Simulation summary

Calculations on the reaction SiHBr3* → SiHBr2* + Br* on W(110) with RPBE//rev-vdW-DF2 (remark: not checked against measurements) yield a reaction energy (each species adsorbed separately) of -3.05 eV.

Calculations on H transfer from adsorbed CH₃CH₂I to the surface, leaving adsorbed CH₂CH₂I, on Ru(0001) already bearing 1.9 MeCp ligands per square nanometer (in-plane cell area 1.59 nm²) with rev-vdW-DF2 (remark: not checked against measurements; an adsorbed state may be short-lived) yield a reaction energy (each species adsorbed separately) of 0.07 eV.

With RPBE//r2SCAN+rVV10, we obtain for the reaction O-H* + O-ZrBr3* → (O)2ZrBr2* + HBr (later ligand exchange; following O-H* + ZrBr4 → O-ZrBr3* + HBr; the grafted Zr is bonded to two O and one OH of the surface) on hydroxylated m-ZrO₂(1̄11) with 4.5 bridging OH groups per nm² (A = 1.33 nm² per surface cell) (remark: not checked against measurements; may be largely strain; the initial surface has a lower form) a reaction energy (to the separated products) of 0.84 eV and a reaction energy (to the adsorbed products, before desorption) of 0.87 eV.

With rev-vdW-DF2, we obtain for the reaction TaH(NH2)Cp2* → TaHCp2(NH)* + H* on N-terminated ε-TaN(10-11) (remark: this method puts whole depositions too far uphill; an adsorbate's ring lies on the surface, and has nearly left its metal) a reaction energy (each species adsorbed separately) of -1.56 eV.

Calculations on the reaction [CH3][N]1[SiH2]2[N]([CH3])[C]12[CH3]* → cyclo[C(CH3)(NCH3)N(CH3)SiH2]* on Ni/Si-terminated NiSi(010) (axes b < a < c) with RPBE//rev-vdW-DF2 (remark: not checked against measurements; a bond is so stretched that an adsorbate may be little more than its pieces) yield a reaction energy (each species adsorbed separately) of 0.51 eV.

With RPBE//rev-vdW-DF2, we obtain for the reaction N2H4* → NH2NH* + H* on Ir(111) precovered with 2.9 PF3 per nm² (1.03 nm² cell) (remark: not checked against measurements) a reaction energy (each species adsorbed separately) of -0.09 eV.

Calculations on the ligand transfer F* + SiCl2(CH3)2 → Cl* + SiFCl(CH3)2, which hands Cl to a top Ga atom (originally bonded to 3 F and 2 O) on fluorinated β-Ga₂O₃(010) with 11.6×10¹⁴ F/cm² (surface area of 1.37 nm² per cell) with HSE06-D3(BJ)//r2SCAN+rVV10 (remark: not checked against measurements; the ligand ends on another atom; the surface is metastable, as it has a lower form) yield a reaction energy (from the separated reactants to the separated products) of -0.82 eV and a desorption energy of the gaseous product of 0.38 eV.

With RPBE//rev-vdW-DF2, we obtain for CH₃OH* → CH₂OH* + H* on Mo(110) precovered with 8.9 Cl/nm² (in-plane cell area 1.12 nm²) (remark: not checked against measurements; the layer rearranges into a higher form than its reference, and a lower one may exist) a reaction energy (each species adsorbed separately) of 2.05 eV.

Calculations on the elementary step CH₃N(CH₃)NH* + * → CH₃N(CH₂)NH* + H* on Pt(111) with optB88-vdW//rev-vdW-DF2 (remark: not checked against measurements) yield a reaction energy (each species adsorbed separately) of 0.12 eV.

Calculations on the reaction Al(N(CH3)2)2(EtCp)* → Al(N(CH3)2)2* + (EtCp)* on Al/Ru-terminated RuAl(110) with optB88-vdW//rev-vdW-DF2 (remark: this method puts whole depositions too far uphill; an adsorbate's ring lies on the surface, and has nearly left its metal) yield a reaction energy (each species adsorbed separately) of 0.19 eV.

With optB88-vdW//rev-vdW-DF2, we obtain for SiH₄* + Cl* → SiH₃* + HCl* on Si-terminated tetragonal MoSi₂(112) at a precoverage of 4.8 Cl/nm² (in-plane cell area 1.24 nm²) (remark: not checked against measurements; the surface itself rearranges; the layer rearranges into a higher form than its reference, and a lower one may exist) a reaction energy (each species adsorbed separately) of 0.64 eV.

With r2SCAN+rVV10, we obtain for the reaction Si-Si + NH3 → Si-NH2 + H-Si of one molecule with one Si-Si bond in hydrogenated silicon-rich silicon nitride (SRN, a-SiN:H, H atomic fraction 13%) represented by Si₅₂N₅₆H₁₆ (attack on one representative Si center with 1 H, 2 N and 1 Si neighbors, breaking its 2.36 Å bond to Si with 3 N and 1 Si neighbors at 104°, 107° and 116° to that bond) (remark: this method missed its lab check on reaction energies; the glass is a bond-switching model) a reaction energy (from the free gas and the empty glass, negative if favourable) of 0.50 eV.

With RPBE//rev-vdW-DF2, we obtain for H₂(ads) → 2 H(ads) on the Rh(111) surface with a preadsorbed MeCp coverage of 2.5 nm⁻² (in-plane cell area 1.57 nm²) (remark: not checked against measurements; an adsorbed state may be short-lived; only a state on top of the layer, and a chemisorbed one may have been missed; it may split as it lands) a reaction energy (each species adsorbed separately) of -0.50 eV.

With rev-vdW-DF2, we obtain for the elementary step SiHCl₃* → SiCl₃* + H* at the Si/Ti-terminated (0001) surface of Ti₅Si₃ (remark: not checked against measurements; the program warned about an electronic state) a reaction energy (each species adsorbed separately) of -1.44 eV.

Calculations on the reaction GaCl2* + H* → GaCl* + HCl(g) (elimination from an adsorbed fragment; the group's Cl leaves with the other site's H) at two bonded surface atoms (Ga-H and N-GaCl2) on GaN (101̄0) surface, otherwise clean (A = 1.32 nm² per surface cell) with HSE06-D3(BJ)//r2SCAN+rVV10 (remark: not checked against measurements; the surface rearranged as it relaxed) yield a reaction energy (to the separated products) of 1.59 eV.

With RPBE//rev-vdW-DF2, we obtain for the Hf(NH₃)F₄*-to-Hf(NH₂)(HF)F₃* step over the Hf/N-terminated HfN(100) facet (remark: this method puts whole depositions too far uphill) a reaction energy (each species adsorbed separately) of 1.46 eV.

With optB88-vdW//rev-vdW-DF2, we obtain for the reaction Al(CH3)3* → Al(CH3)2* + CH3* on Al/Ni-terminated NiAl(110) precovered with 2.4 dmap per nm² (1.64 nm² cell, dmap: 1-dimethylamino-2-propoxide) (remark: this method puts whole depositions too far uphill; the layer rearranges into a higher form than its reference, and a lower one may exist; the layer rearranges into a lower form than its reference; the layer has a lower arrangement that the search missed) a reaction energy (each species adsorbed separately) of -0.18 eV.

Calculations on the ligand transfer F* + Ga(CH3)3 → CH3* + GaF(CH3)2, which hands CH3 to a top Al atom (originally bonded to 4 F and 2 O) on AlOF (amorphous) (surface area of 1.39 nm² per cell) with HSE06-D3(BJ)//r2SCAN+rVV10 (remark: not checked against measurements; one site of one small amorphous model; the ligand ends on another atom; the starting site has a lower form) yield a reaction energy (from the most strongly bound state found to the separated products) of 2.36 eV.

With rev-vdW-DF2, we obtain for the splitting of adsorbed CH₂N into adsorbed HCN and one hydrogen adatom on Si-terminated Mo₃Si(110) with silicon predeposited at an areal density of 17.7 atoms/nm² (in-plane cell area 1.35 nm²) (remark: not checked against measurements; the surface itself rearranges; the layer rearranges into a higher form than its reference, and a lower one may exist; the layer rearranges into a lower form than its reference; the search may have missed a lower arrangement of the layer) a reaction energy (each species adsorbed separately) of 0.48 eV.

Calculations on the reaction Si-N + CH3OH → Si-OCH3 + H-N of one molecule with one Si-N bond in amorphous SiOCN with 11% H (modelled as Si40O40N18C10H14) (lowest found in a search over such bonds) with r2SCAN on r2SCAN+rVV10 geometries (remark: the same calculation in r2SCAN+rVV10 missed its lab check on reaction energies; the glass is a bond-switching model) yield a reaction energy (from the free gas and the empty glass, negative if favourable) of -1.11 eV.

Calculations on the reaction AlMe3 → AlMe2* + Me* (dissociative adsorption) on bare Co(0001) (0.84 nm² cell) with RPBE//r2SCAN+rVV10 (remark: not checked against measurements) yield a reaction energy (from the separated reactants to the product, at the best site found) of -0.42 eV.

Calculations on the reaction SiH2(g) → SiH2* (addition to dangling bonds; the Si atom bridges the two sites) at the two atoms of one dimer (bare C and bare C) on diamond(001) (2×1), H-covered apart from the site (A = 1.01 nm² per surface cell) with ωB97M-V//r2SCAN+rVV10 with a CCSD(T) cluster correction (remark: not checked against measurements; a structure isn't fully relaxed) yield a reaction energy (from the separated reactants to the product) of -3.92 eV.

Calculations on the reaction ZrI* → Zr* + I* on Al-terminated D023-ZrAl3(110) with r2SCAN+rVV10//rev-vdW-DF2 (remark: this method puts whole depositions too far uphill) yield a reaction energy (each species adsorbed separately) of 0.64 eV.

With PBE0-D3(BJ) on r2SCAN+rVV10 geometries, we obtain for the reaction Si-OH + HBr → Si-Br + H2O of one molecule with one Si-OH bond in a-SiO₂ (1 OH per 6 Si, Si₃₆O₇₅H₆ supercell) (single site chosen for a low-energy product: bond length 1.62 Å, Si under attack bound to 4 O, departing O bound to 1 H and 1 Si with a bond angle of 118°) (remark: the same calculation in r2SCAN+rVV10 missed its lab check on reaction energies; the glass is a bond-switching model) a reaction energy (from the free gas and the empty glass, with the by-product removed to the gas, negative if favourable) of 0.06 eV.